{"formula": "CdCo3O4", "sg": "P3m1", "xc": "HSE06 hybrid DFT", "magnetic moment [μB per atom]": 1.1}
{"formula": "Ni4Si3Ge", "sg": "Pm", "case": "+2% uniaxial strain along [100]", "xc": "LAK", "remark": "doubtful: the k-mesh, or the interpolation on it, may be too coarse", "density of electronic states g(E) within roughly 0.2 eV on either side of the Fermi level [states/eV per atom]": 0.263}
{"formula": "ordered Cd0.75Zn0.25Se", "sg": "No. 215", "case": "keeping the Cd3ZnS4 lattice", "xc": "B3LYP", "theoretical energy gap [eV]": 2.3}
{"formula": "ordered AlAs0.5Sb0.5", "sg": "No. 160", "case": "biaxial ε_∥ = +2.4%, (10-10) plane", "xc": "DFT-LDA", "remark": "without LO-TO splitting", "highest phonon wavenumber at q = 0 (without LO–TO splitting) [cm^-1]": 346}